formula & case & functional & remark & In 1s binding energy shift in the initial-state approximation, relative to the In mean in the pristine film [eV] & In 1s BE shift (initial state only, same atom, defective minus pristine) [eV] \\
\hline
amorphous mixed oxide of indium, gallium and zinc in the atomic proportions 1:1:2 & In atom (bonded to 6 O; 3.63 Å from the defect) at an O vacancy holding one H (charge +1; as H on metal; the missing O was bonded to 1 Ga and 2 Zn; nearest metals Ga at 1.9 Å, Zn at 1.9 Å, Zn at 2.5 Å, Ga at 3.3 Å and Zn at 3.4 Å) & r2SCAN & not checked against measurements; a learned potential made the glass; without the cell's charged background, about 0.2 eV higher per unit of positive charge; with the core hole its sign may differ & -0.17 & 0.03 \\
amorphous mixed oxide of indium, gallium and zinc in the atomic proportions 3:1:1 & In atom (bonded to 5 O; 3.59 Å from the defect) at an O vacancy holding one H (charge -1; as H on metal; the missing O was bonded to 2 In and 2 Zn; nearest metals Zn at 1.7 Å, In at 1.9 Å, Zn at 2.2 Å, In at 2.4 Å and Zn at 3.3 Å) & r2SCAN & not checked against measurements; a learned potential made the glass; it may ionize in a larger cell; metals trap two of the electrons, and in HSE06 such forms are almost never as stable as charge +1; without the cell's charged background, about 0.2 eV higher per unit of positive charge; with the core hole its sign may differ & 0.10 & -0.09 \\
amorphous In-Ga-Zn oxide (In:Ga:Zn = 3:2:1) & In atom (bonded to 6 O; 2.92 Å from the defect) at interstitial H (charge +1; as a hydroxyl; nearest metals Zn at 2.4 Å, Ga at 2.5 Å, Zn at 2.5 Å, In at 2.9 Å and In at 3.1 Å) & r2SCAN & not checked against measurements; a learned potential made the glass; without the cell's charged background, about 0.2 eV higher per unit of positive charge; with the core hole its sign may differ & -0.20 & 0.21 \\
amorphous ternary oxide containing indium and zinc in a mole ratio of 5 to 1 & In atom (with a share of the trapped electrons; neighbours O at 2.16, 2.16, 2.19 and 2.33 Å; nearest metal In at 2.93 Å; 1.87 Å from the defect) at an O vacancy (charge 0; the missing O was bonded to 3 In; nearest metals In at 1.5 Å, In at 1.9 Å, In at 2.7 Å, In at 2.8 Å and Zn at 2.9 Å) & r2SCAN & not checked against measurements; a learned potential made the glass; with the core hole its sign may differ & 0.55 & 0.49 \\